Relaxed structures from a DFT study of a Si dangling bond (backed by two Si and one Ge, a centre of the Pb family) near the interface of SiO2 on Si0.75Ge0.25(001) strained to Si

They can include metastable forms and reference structures, such as a clean host or a free molecule. Learned potentials proposed many of the starting structures, and made any amorphous part.

A reaction's end (Ge20H8O69SSi113), relaxed in r2SCAN:
211
Lattice="10.8886 0 0 0 10.8886 0 0.5327 0.1803 30.2467" pbc="T T T"
O 8.336 2.71 0.243
O 2.826 8.198 0.153
Si 4.413 4.109 0.631
Si 1.67 7.101 0.595
Si 3.945 9.32 0.63
Si 1.291 1.276 0.705
Si 9.152 9.1 0.742
Si 7.26 1.565 0.756
Si 9.452 3.777 0.835
Si 7.461 7.376 0.752
Si 2.824 5.412 1.839
Si 5.591 8.203 1.936
Si 2.835 0.041 1.968
Si 5.692 2.767 2.047
Si 8.33 5.524 1.96
Si 0.106 8.203 1.961
Si 8.3 10.848 2.086
Si 0.056 2.604 2.173
Si 4.223 1.405 3.319
Si 1.509 4.071 3.309
Si 4.213 6.775 3.251
Si 1.477 9.556 3.338
Si 7.007 4.152 3.389
Si 9.708 6.807 3.368
Si 6.86 9.552 3.4
Si 9.618 1.276 3.512
Si 2.878 8.172 4.644
Si 2.884 2.763 4.701
Ge 0.148 5.413 4.75
Ge 5.542 5.448 4.735
Si 8.305 8.189 4.7
Si 8.318 2.757 4.771
Ge 0.129 10.822 4.833
Ge 5.516 10.912 4.78
Ge 1.522 1.401 6.138
Si 4.197 4.081 6.146
Ge 1.543 6.837 6.12
Ge 6.952 6.843 6.134
Si 4.16 9.502 6.129
Ge 6.936 1.413 6.166
Si 9.668 4.064 6.167
Si 9.616 9.478 6.182
Si 0.134 2.736 7.546
Si 5.551 2.759 7.539
Si 8.309 5.433 7.51
Si 2.876 5.451 7.53
Si 5.553 8.198 7.515
Si 11.009 8.154 7.522
Si 2.842 10.874 7.514
Si 8.3 10.89 7.534
Si 4.178 1.382 8.85
Si 9.645 1.379 8.899
Si 1.518 4.08 8.887
Si 6.953 4.088 8.887
Si 4.212 6.836 8.895
Si 9.657 6.792 8.873
Si 1.479 9.518 8.877
Si 6.925 9.538 8.883
Si 8.306 8.166 10.212
Ge 5.514 10.908 10.241
Si 2.884 2.742 10.255
Si 8.304 2.75 10.275
Ge 5.579 5.448 10.278
Ge 11.01 5.414 10.272
Si 2.857 8.204 10.26
Ge 10.997 10.871 10.281
Si 9.598 9.492 11.635
Ge 1.536 1.377 11.669
Ge 6.872 1.42 11.661
Si 4.219 4.075 11.672
Si 9.659 4.064 11.693
Ge 1.52 6.813 11.672
Ge 6.983 6.837 11.689
Si 4.171 9.566 11.67
Si 8.169 10.814 12.948
Si 11.024 2.704 13.041
Si 5.554 8.232 12.995
Si 10.97 8.163 13.007
Si 5.554 2.801 13.13
Si 2.909 5.426 13.053
Si 8.348 5.441 13.086
Si 2.881 10.919 13.117
Si 9.545 1.27 14.197
Si 1.543 4.056 14.389
Si 4.281 6.86 14.362
Si 1.45 9.475 14.359
Si 6.864 9.522 14.442
Si 4.214 1.453 14.542
Si 6.988 4.134 14.489
Si 9.668 6.841 14.452
Si 10.816 10.771 15.567
Si 8.379 2.657 15.696
Si 2.844 8.136 15.703
H 2.833 0.131 15.76
Ge 11.106 5.467 15.764
Ge 5.781 5.717 15.845
Si 8.287 8.208 15.787
Si 3.001 2.981 15.935
Ge 5.579 10.932 15.932
O 0.713 1.152 16.22
H 2.549 0.229 16.446
Si 10.011 3.772 16.962
Si 4.207 4.587 17.085
Si 1.829 6.57 17.12
Si 9.408 9.738 17.101
Si 7.313 1.167 17.168
Si 4.088 9.456 17.152
O 2.265 2.59 17.415
Si 0.686 2.158 17.471
Ge 7.057 7.084 17.495
O 3.024 5.584 17.661
O 8.372 10.897 17.661
O 5.033 3.962 18.342
H 9.497 4.214 18.257
O 1.107 7.201 18.433
O 9.976 8.934 18.415
O 6.813 1.999 18.483
Si 5.504 8.465 18.634
S 2.656 10.165 18.632
O 11.078 1.334 18.773
H 3.272 0.43 18.941
Si 6.315 3.393 19.14
O 7.549 4.444 19.246
Si 10.654 7.675 19.19
O 9.637 6.406 19.296
Si 8.057 5.99 19.425
O 6.019 9.804 19.475
O 4.895 7.449 19.781
Si 10.838 1.312 20.366
O 5.791 3.112 20.624
O 9.256 1.227 20.745
O 11.093 8.195 20.656
O 0.598 2.669 20.921
Si 5.644 10.388 20.949
O 4.648 0.775 20.984
O 7.736 6.341 20.992
O 0.647 10.862 20.972
O 3.205 2.917 21.262
Si 4.598 7.645 21.367
Si 4.68 2.322 21.479
O 1.591 4.985 21.62
Si 10.927 9.494 21.601
O 7.005 10.903 21.63
O 3.062 7.252 21.672
Si 1.743 3.367 21.811
O 4.927 9.185 21.766
O 9.335 9.725 21.831
Si 8.566 0.262 21.862
O 5.526 6.676 22.262
Si 7.022 6.103 22.433
Si 2.334 6.094 22.531
O 6.987 4.536 22.87
O 5.185 2.512 23.008
O 0.769 9.23 23.009
O 8.753 0.947 23.306
O 1.469 2.868 23.319
O 3.457 5.257 23.344
O 1.347 6.749 23.621
O 7.735 6.95 23.615
Si 6.192 3.489 23.831
H 1.942 3.264 24.058
Si 0.672 8.11 24.167
O 10.034 7.779 24.499
Si 8.087 1.202 24.746
O 7.194 2.55 24.68
O 5.33 4.362 24.889
Si 3.912 5.124 24.878
Si 8.606 7.224 24.948
O 7.185 10.794 25.158
O 2.74 4.209 25.539
O 1.391 8.652 25.49
O 4.036 6.575 25.563
O 9.307 1.442 25.778
O 8.763 5.818 25.753
O 7.96 8.358 25.918
O 5.439 8.825 25.95
H 2.852 10.624 26.109
Si 6.884 9.548 26.159
O 0.756 2.692 26.394
Si 4.537 7.664 26.654
Si 2.156 9.458 26.662
Si 2.033 3.572 26.845
Si 10.155 2.243 26.888
O 9.364 3.62 27.237
Si 8.981 5.2 27.233
O 3.247 8.41 27.29
O 3.12 2.626 27.571
O 5.294 4.16 27.648
O 6.927 10.178 27.658
O 1.632 4.793 27.814
O 5.395 6.84 27.766
O 1.089 9.969 27.77
O 10.186 6.044 27.943
O 5.377 1.453 27.961
O 10.355 1.203 28.121
O 7.604 5.378 28.052
Si 4.573 2.826 28.244
Si 6.022 5.454 28.328
Si 6.158 0.242 28.717
Si 0.589 5.543 28.791
Si 11.028 10.774 28.801
O 9.919 9.752 29.409
O 1.393 6.748 29.507
O 5.103 10.213 29.537
H 7.709 7.328 29.564
O 7.228 0.949 29.693
O 4.425 3.121 29.833
O 10.934 4.465 29.856
O 5.772 5.368 29.934
H 2.344 2.405 29.964
O 0.974 0.335 30.107

A reaction's end (Ge20H8O69SSi113), relaxed in HSE06:
211
Lattice="10.8886 0 0 0 10.8886 0 0.5327 0.1803 30.2467" pbc="T T T"
O 2.829 8.185 0.176
O 8.332 2.707 0.271
Si 4.405 4.117 0.648
Si 1.671 7.092 0.612
Si 3.948 9.308 0.645
Si 1.292 1.258 0.715
Si 7.255 1.56 0.768
Si 7.469 7.371 0.783
Si 9.158 9.099 0.762
Si 9.451 3.769 0.854
Si 2.824 5.413 1.864
Si 2.831 0.024 1.981
Si 8.332 5.516 1.983
Si 0.107 8.194 1.976
Si 5.593 8.194 1.953
Si 5.686 2.763 2.054
Si 8.298 10.845 2.098
Si 0.06 2.592 2.18
Si 4.219 1.398 3.324
Si 1.51 4.06 3.319
Si 4.214 6.772 3.267
Si 7.005 4.142 3.399
Si 9.71 6.8 3.38
Si 1.479 9.542 3.351
Si 6.863 9.545 3.408
Si 9.62 1.27 3.52
Si 2.885 2.755 4.708
Ge 5.542 5.441 4.745
Si 2.881 8.166 4.655
Si 8.307 8.184 4.706
Si 8.32 2.751 4.775
Ge 0.15 5.402 4.757
Ge 0.131 10.814 4.84
Ge 5.517 10.907 4.782
Ge 1.527 1.392 6.146
Ge 1.545 6.827 6.125
Ge 6.954 6.837 6.14
Si 4.165 9.496 6.133
Ge 6.938 1.405 6.169
Si 4.197 4.073 6.153
Si 9.669 4.054 6.172
Si 9.615 9.471 6.187
Si 0.132 2.725 7.549
Si 5.555 2.753 7.539
Si 2.877 5.442 7.535
Si 8.313 5.425 7.51
Si 11.01 8.148 7.52
Si 5.552 8.193 7.52
Si 2.857 10.868 7.519
Si 8.3 10.882 7.537
Si 4.192 1.377 8.857
Si 9.643 1.369 8.902
Si 1.519 4.068 8.884
Si 6.958 4.079 8.882
Si 4.21 6.83 8.896
Si 9.657 6.788 8.867
Si 1.49 9.508 8.866
Si 6.925 9.533 8.883
Si 8.305 8.16 10.202
Si 2.889 2.735 10.25
Si 8.303 2.744 10.275
Ge 5.581 5.435 10.267
Ge 11.008 5.406 10.26
Si 2.853 8.197 10.258
Ge 5.532 10.909 10.257
Ge 11.014 10.861 10.266
Si 9.623 9.471 11.609
Ge 1.54 1.371 11.661
Ge 6.896 1.418 11.692
Si 4.224 4.065 11.666
Si 9.654 4.065 11.685
Ge 1.519 6.793 11.666
Ge 6.978 6.83 11.672
Si 4.163 9.567 11.662
Si 8.259 10.82 12.938
Si 11.041 2.724 13.02
Si 2.918 5.42 13.045
Si 10.95 8.12 12.998
Si 5.547 8.228 12.966
Si 5.532 2.79 13.143
Si 8.332 5.433 13.074
Si 2.865 10.906 13.117
Si 9.618 1.295 14.219
Si 4.263 6.874 14.347
Si 1.435 9.446 14.316
Si 6.916 9.512 14.347
Si 1.556 4.051 14.386
Si 4.184 1.423 14.54
Si 6.965 4.148 14.482
Si 9.643 6.808 14.465
Si 10.881 10.755 15.568
Si 8.374 2.663 15.652
Si 2.824 8.153 15.686
Ge 11.091 5.424 15.774
Ge 5.753 5.747 15.838
Si 8.237 8.192 15.765
Ge 5.65 10.915 15.793
Si 2.999 2.962 15.94
O 1 0.86 16.387
Si 10.051 3.649 16.935
Si 4.062 9.625 16.99
Si 9.371 9.747 17.022
Si 7.299 1.179 17.097
Si 4.173 4.607 17.066
Si 1.79 6.586 17.111
O 2.276 2.625 17.432
H 3.127 10.696 17.403
Si 0.756 2.038 17.466
Ge 6.907 7.201 17.501
O 2.996 5.613 17.638
O 8.365 10.921 17.597
O 4.976 3.983 18.332
H 9.579 4.04 18.274
O 9.957 8.953 18.328
O 6.761 2.024 18.384
O 1.054 7.218 18.43
Si 5.35 8.641 18.654
O 11.152 1.328 18.838
H 2.103 9.052 18.971
Si 6.271 3.396 19.085
O 7.495 4.466 19.149
Si 10.562 7.688 19.138
O 9.553 6.416 19.169
Si 7.974 6.014 19.374
H 2.573 10.898 19.399
O 5.97 9.919 19.498
O 4.912 7.54 19.805
S 2.714 9.7 19.967
Si 10.776 1.411 20.406
O 5.768 3.071 20.57
O 10.912 8.241 20.616
O 9.181 1.366 20.728
O 0.556 2.769 20.929
O 7.764 6.291 20.972
Si 5.615 10.461 20.991
O 4.542 0.783 21.067
O 0.466 10.967 21.112
O 3.178 2.977 21.247
Si 4.677 7.688 21.409
Si 4.641 2.354 21.469
O 6.937 0.221 21.619
O 1.611 5.065 21.624
Si 10.765 9.532 21.587
O 3.141 7.296 21.725
Si 8.506 0.374 21.835
Si 1.727 3.444 21.805
O 9.17 9.788 21.751
O 5.08 9.197 21.858
O 5.588 6.674 22.261
Si 7.079 6.089 22.429
Si 2.371 6.147 22.554
O 7.01 4.532 22.885
O 5.155 2.575 22.987
O 0.582 9.22 22.991
O 8.755 0.979 23.303
O 1.45 2.942 23.309
O 3.461 5.279 23.369
O 1.381 6.815 23.626
O 7.829 6.93 23.592
Si 6.183 3.5 23.831
H 1.935 3.316 24.049
Si 0.658 8.144 24.179
O 10.082 7.727 24.649
Si 8.08 1.208 24.743
O 7.156 2.532 24.675
O 5.332 4.369 24.898
Si 3.914 5.126 24.899
Si 8.615 7.204 24.978
O 7.197 10.79 25.156
O 1.443 8.782 25.417
O 2.74 4.212 25.553
O 4.043 6.572 25.584
O 9.296 1.465 25.773
O 8.714 5.801 25.791
O 7.932 8.352 25.903
O 5.427 8.833 25.969
Si 6.875 9.553 26.159
H 2.898 10.681 26.206
O 0.749 2.696 26.409
Si 4.531 7.667 26.669
Si 2.17 9.495 26.667
Si 10.147 2.242 26.893
Si 2.025 3.577 26.856
O 9.355 3.613 27.261
Si 8.963 5.188 27.265
O 3.227 8.406 27.281
O 3.113 2.639 27.588
O 5.291 4.161 27.671
O 6.912 10.193 27.654
O 1.614 4.794 27.821
O 5.387 6.842 27.78
O 1.07 9.954 27.764
O 5.357 1.457 27.999
O 10.172 6.032 27.965
O 10.344 1.184 28.108
O 7.594 5.37 28.093
Si 4.562 2.835 28.267
Si 6.011 5.457 28.349
Si 6.152 0.242 28.732
Si 0.579 5.536 28.808
Si 11.022 10.765 28.8
O 9.924 9.746 29.43
O 1.391 6.73 29.531
H 7.722 7.316 29.596
O 5.114 10.202 29.559
O 7.223 0.945 29.707
O 4.405 3.14 29.85
O 10.928 4.462 29.877
H 2.373 2.386 29.993
O 5.752 5.379 29.952
O 0.975 0.34 30.093

A reaction's end (Ge20H8O69SSi113), relaxed in HSE06:
211
Lattice="10.8886 0 0 0 10.8886 0 0.5327 0.1803 30.2467" pbc="T T T"
O 2.832 8.193 0.179
O 8.332 2.714 0.273
Si 4.42 4.119 0.641
Si 1.677 7.097 0.615
Si 1.295 1.269 0.717
Si 3.949 9.316 0.652
Si 7.259 1.566 0.774
Si 7.471 7.379 0.782
Si 9.162 9.105 0.761
Si 9.451 3.777 0.859
Si 2.835 5.417 1.858
Si 2.83 0.031 1.985
Si 8.331 5.523 1.985
Si 0.11 8.199 1.976
Si 5.596 8.202 1.955
Si 5.689 2.767 2.058
Si 8.301 10.85 2.1
Si 0.061 2.599 2.183
Si 4.219 1.404 3.326
Si 1.515 4.069 3.315
Si 4.217 6.778 3.267
Si 7.005 4.149 3.401
Si 9.71 6.808 3.381
Si 1.478 9.549 3.353
Si 6.864 9.552 3.411
Si 9.62 1.277 3.522
Si 2.885 2.762 4.708
Ge 5.542 5.447 4.746
Si 2.881 8.172 4.655
Si 8.307 8.19 4.707
Si 8.319 2.758 4.776
Ge 0.152 5.41 4.755
Ge 0.128 10.82 4.841
Ge 5.515 10.913 4.785
Ge 1.522 1.402 6.143
Ge 1.544 6.835 6.126
Ge 6.953 6.843 6.14
Si 4.16 9.503 6.135
Ge 6.936 1.413 6.17
Si 4.195 4.08 6.153
Si 9.668 4.063 6.171
Si 9.614 9.477 6.189
Si 11.02 2.736 7.548
Si 5.551 2.76 7.541
Si 2.876 5.449 7.534
Si 8.311 5.431 7.511
Si 5.551 8.2 7.517
Si 11.008 8.153 7.523
Si 2.843 10.873 7.516
Si 8.299 10.889 7.536
Si 4.178 1.383 8.847
Si 9.641 1.38 8.897
Si 1.516 4.08 8.885
Si 6.953 4.088 8.884
Si 4.21 6.838 8.893
Si 9.655 6.792 8.87
Si 1.478 9.517 8.873
Si 6.924 9.538 8.881
Si 2.883 2.742 10.248
Si 8.304 8.166 10.205
Ge 5.515 10.909 10.237
Si 8.301 2.749 10.271
Ge 5.578 5.448 10.271
Ge 11.008 5.415 10.267
Si 2.853 8.204 10.255
Ge 10.994 10.87 10.273
Si 9.595 9.49 11.625
Ge 1.534 1.376 11.658
Ge 6.871 1.422 11.661
Si 4.217 4.075 11.662
Si 9.654 4.065 11.684
Ge 1.517 6.814 11.669
Ge 6.98 6.839 11.682
Si 4.165 9.568 11.66
Si 8.171 10.81 12.94
Si 11.021 2.706 13.024
Si 2.91 5.426 13.042
Si 5.545 8.233 12.981
Si 10.963 8.165 12.999
Si 5.545 2.802 13.123
Si 8.343 5.44 13.074
Si 2.877 10.918 13.105
Si 9.551 1.271 14.181
Si 1.447 9.477 14.347
Si 1.538 4.056 14.368
Si 9.656 6.843 14.437
Si 4.275 6.863 14.35
Si 6.854 9.521 14.424
Si 4.2 1.455 14.529
Si 6.981 4.136 14.471
Si 10.811 10.769 15.553
Si 8.374 2.654 15.663
Ge 11.101 5.467 15.736
Si 2.838 8.137 15.69
H 2.847 10.956 15.711
Ge 5.777 5.722 15.831
Si 8.263 8.2 15.77
Si 2.985 2.984 15.918
Ge 5.571 10.934 15.91
O 0.715 1.117 16.25
H 2.536 0.238 16.375
Si 10.001 3.768 16.925
Si 7.309 1.171 17.139
Si 4.197 4.588 17.062
Si 1.821 6.568 17.099
Si 4.079 9.467 17.135
Si 9.388 9.732 17.068
O 2.247 2.608 17.394
Si 0.675 2.162 17.464
Ge 7.038 7.088 17.492
O 3.016 5.586 17.635
O 8.365 10.899 17.625
H 9.472 4.224 18.209
O 5.03 3.964 18.314
O 6.81 2.012 18.445
O 1.089 7.195 18.405
O 9.963 8.923 18.372
Si 5.483 8.474 18.631
S 2.654 10.205 18.59
O 11.069 1.388 18.792
H 3.319 0.43 18.934
Si 6.306 3.395 19.115
O 7.539 4.445 19.23
Si 10.64 7.676 19.161
O 9.625 6.408 19.28
Si 8.05 5.986 19.42
O 6 9.808 19.471
O 4.882 7.462 19.782
Si 10.832 1.332 20.381
O 5.775 3.106 20.593
O 11.079 8.211 20.619
O 9.253 1.244 20.764
Si 5.638 10.391 20.946
O 4.643 0.776 20.981
O 0.594 2.674 20.962
O 7.743 6.324 20.99
O 0.637 10.868 20.956
O 3.201 2.917 21.27
Si 4.602 7.652 21.37
Si 4.678 2.323 21.467
Si 10.917 9.5 21.575
O 7.003 10.903 21.615
O 1.596 4.984 21.65
O 3.073 7.247 21.681
Si 1.749 3.367 21.836
O 4.923 9.192 21.766
O 9.328 9.729 21.809
Si 8.56 0.262 21.86
O 5.546 6.698 22.259
Si 7.034 6.107 22.434
Si 2.34 6.102 22.547
O 6.975 4.545 22.877
O 5.195 2.513 22.988
O 0.756 9.229 22.981
O 8.741 0.921 23.314
O 1.492 2.864 23.342
O 3.461 5.272 23.365
O 1.352 6.768 23.626
O 7.761 6.943 23.613
Si 6.187 3.486 23.826
H 1.949 3.274 24.081
Si 0.674 8.131 24.157
O 10.043 7.798 24.513
O 7.192 2.548 24.666
Si 8.084 1.203 24.75
O 5.315 4.334 24.893
Si 3.914 5.121 24.895
Si 8.617 7.235 24.951
O 7.18 10.807 25.186
O 1.402 8.7 25.462
O 2.732 4.223 25.557
O 4.063 6.566 25.578
O 9.308 1.462 25.769
O 8.781 5.839 25.767
O 7.957 8.37 25.909
O 5.441 8.825 25.976
H 2.868 10.642 26.143
Si 6.883 9.555 26.176
O 0.76 2.694 26.412
Si 4.539 7.661 26.669
Si 2.158 9.469 26.662
Si 10.155 2.248 26.888
Si 2.033 3.577 26.861
O 9.368 3.628 27.237
Si 8.989 5.207 27.241
O 3.235 8.402 27.279
O 3.13 2.639 27.58
O 5.313 4.157 27.665
O 6.92 10.181 27.676
O 1.625 4.786 27.837
O 5.386 6.838 27.787
O 1.08 9.963 27.766
O 5.371 1.455 27.995
O 10.191 6.041 27.964
O 10.345 1.192 28.108
O 7.608 5.392 28.051
Si 4.578 2.835 28.261
Si 6.03 5.456 28.34
Si 6.157 0.243 28.74
Si 0.589 5.539 28.814
Si 11.027 10.774 28.799
O 9.931 9.755 29.43
O 1.401 6.734 29.533
H 7.725 7.321 29.595
O 5.112 10.214 29.567
O 7.227 0.951 29.713
O 4.416 3.144 29.843
O 10.927 4.472 29.882
O 5.787 5.368 29.946
H 2.381 2.4 30.001
O 0.982 0.353 30.09

A reaction's end (Ge20H8O69SSi113), relaxed in r2SCAN:
211
Lattice="10.8886 0 0 0 10.8886 0 0.5327 0.1803 30.2467" pbc="T T T"
O 2.821 8.191 0.149
O 8.335 2.703 0.241
Si 4.395 4.11 0.641
Si 1.661 7.098 0.592
Si 3.943 9.313 0.623
Si 1.285 1.271 0.705
Si 9.147 9.096 0.744
Si 7.255 1.561 0.751
Si 9.45 3.772 0.831
Si 7.458 7.372 0.755
Si 2.811 5.412 1.847
Si 5.587 8.198 1.936
Si 2.835 0.036 1.963
Si 5.69 2.766 2.045
Si 8.33 5.519 1.96
Si 0.103 8.2 1.962
Si 8.297 10.846 2.085
Si 0.055 2.603 2.172
Si 4.224 1.401 3.316
Si 1.506 4.067 3.316
Si 4.211 6.771 3.252
Si 1.479 9.551 3.336
Si 7.008 4.146 3.389
Si 9.709 6.801 3.368
Si 6.86 9.547 3.398
Si 9.62 1.272 3.51
Si 2.881 8.17 4.646
Si 2.886 2.758 4.702
Ge 5.543 5.444 4.735
Si 8.307 8.185 4.7
Si 8.321 2.753 4.771
Ge 0.148 5.409 4.754
Ge 0.134 10.819 4.833
Ge 5.52 10.909 4.777
Ge 1.531 1.394 6.142
Si 4.202 4.076 6.147
Ge 1.547 6.832 6.12
Ge 6.956 6.838 6.135
Si 4.169 9.498 6.128
Ge 6.941 1.407 6.166
Si 9.673 4.057 6.17
Si 9.621 9.475 6.181
Si 0.14 2.727 7.548
Si 5.56 2.755 7.538
Si 2.881 5.446 7.531
Si 8.316 5.429 7.51
Si 5.558 8.194 7.517
Si 11.016 8.153 7.521
Si 2.863 10.872 7.517
Si 8.306 10.885 7.536
Si 4.199 1.38 8.862
Si 9.653 1.369 8.905
Si 1.526 4.071 8.887
Si 6.963 4.081 8.886
Si 4.219 6.831 8.898
Si 9.664 6.79 8.871
Si 1.499 9.512 8.869
Si 6.931 9.535 8.886
Si 8.312 8.163 10.21
Si 2.897 2.74 10.261
Si 8.313 2.746 10.28
Ge 5.589 5.438 10.274
Ge 11.016 5.407 10.265
Si 2.864 8.198 10.264
Ge 5.54 10.911 10.261
Ge 11.026 10.864 10.272
Si 9.638 9.474 11.615
Ge 1.549 1.375 11.673
Ge 6.907 1.417 11.694
Si 4.235 4.072 11.679
Si 9.666 4.065 11.695
Ge 1.53 6.792 11.669
Ge 6.988 6.829 11.683
Si 4.177 9.568 11.671
Si 8.278 10.829 12.943
Si 11.055 2.727 13.04
Si 10.962 8.114 13.004
Si 5.563 8.229 12.98
Si 2.927 5.428 13.062
Si 8.346 5.433 13.088
Si 2.877 10.909 13.128
Si 5.548 2.79 13.151
Si 9.625 1.301 14.242
Si 1.441 9.444 14.322
Si 1.572 4.054 14.411
Si 4.268 6.888 14.369
Si 6.948 9.513 14.352
Si 6.981 4.145 14.499
Si 9.668 6.799 14.484
Si 4.206 1.422 14.552
Si 10.894 10.753 15.582
Si 8.389 2.667 15.691
Si 2.827 8.173 15.716
Ge 11.114 5.426 15.813
Ge 5.76 5.742 15.844
Si 8.269 8.194 15.779
Ge 5.684 10.913 15.791
Si 3.021 2.957 15.962
O 1.033 0.858 16.386
Si 10.077 3.644 16.974
Si 4.081 9.657 16.994
Si 7.313 1.168 17.125
Si 4.19 4.607 17.082
Si 9.398 9.743 17.054
Si 1.811 6.597 17.152
H 3.218 10.787 17.401
Si 0.78 2.02 17.484
O 2.299 2.618 17.462
Ge 6.926 7.194 17.494
O 8.378 10.908 17.636
O 3.021 5.617 17.665
H 9.623 4.014 18.326
O 6.764 1.997 18.423
O 4.99 3.977 18.35
O 9.996 8.955 18.366
O 1.081 7.198 18.488
Si 5.361 8.626 18.625
O 11.162 1.27 18.836
H 1.698 9.75 18.761
Si 6.287 3.389 19.101
O 7.517 4.454 19.146
O 9.559 6.399 19.165
Si 10.577 7.666 19.17
Si 7.977 6.011 19.366
O 5.943 9.919 19.488
O 4.903 7.527 19.777
S 2.559 9.598 19.775
H 2.817 10.911 19.826
Si 10.768 1.361 20.404
O 5.791 3.097 20.597
O 9.164 1.306 20.704
O 10.883 8.187 20.671
O 0.543 2.723 20.93
O 4.546 0.812 21.035
O 7.743 6.306 20.96
Si 5.59 10.463 20.979
O 0.46 10.926 21.131
O 3.175 2.99 21.226
Si 4.624 7.677 21.374
Si 4.642 2.377 21.469
O 1.562 5.03 21.644
Si 10.758 9.494 21.625
O 6.918 0.165 21.651
O 3.099 7.249 21.688
Si 8.493 0.343 21.843
Si 1.712 3.409 21.803
O 4.936 9.22 21.796
O 9.162 9.755 21.803
O 5.566 6.713 22.255
Si 7.053 6.108 22.417
Si 2.351 6.112 22.55
O 6.987 4.547 22.871
O 5.14 2.58 22.998
O 0.598 9.198 23.022
O 8.749 1 23.289
O 1.469 2.88 23.306
O 3.469 5.254 23.348
O 7.806 6.946 23.582
O 1.391 6.782 23.651
Si 6.177 3.512 23.831
H 1.957 3.262 24.043
Si 0.66 8.108 24.203
O 10.076 7.687 24.648
Si 8.074 1.214 24.735
O 7.158 2.547 24.674
O 5.339 4.388 24.905
Si 3.909 5.127 24.888
Si 8.597 7.193 24.972
O 7.186 10.79 25.13
O 2.74 4.2 25.538
O 1.43 8.737 25.456
O 4.016 6.579 25.572
O 9.29 1.45 25.772
O 8.669 5.783 25.779
O 7.933 8.352 25.9
O 5.421 8.834 25.941
Si 6.871 9.553 26.14
H 2.889 10.666 26.182
O 0.74 2.696 26.395
Si 4.53 7.669 26.655
Si 2.173 9.487 26.677
Si 2.021 3.574 26.844
Si 10.141 2.238 26.889
O 9.344 3.606 27.255
Si 8.948 5.181 27.256
O 3.242 8.413 27.299
O 3.102 2.628 27.58
O 6.917 10.192 27.636
O 5.271 4.166 27.658
O 1.618 4.804 27.801
O 5.401 6.846 27.757
O 1.084 9.965 27.778
O 10.165 6.036 27.935
O 5.361 1.458 27.968
O 10.344 1.192 28.115
O 7.59 5.353 28.106
Si 4.555 2.829 28.254
Si 6.003 5.457 28.342
Si 6.15 0.242 28.71
Si 0.574 5.544 28.783
Si 11.018 10.768 28.805
O 9.911 9.743 29.41
O 1.376 6.748 29.505
O 5.104 10.202 29.529
H 7.707 7.326 29.566
O 7.223 0.944 29.688
O 4.411 3.12 29.843
O 10.926 4.461 29.847
O 5.731 5.385 29.944
H 2.334 2.394 29.956
O 0.955 0.334 30.114
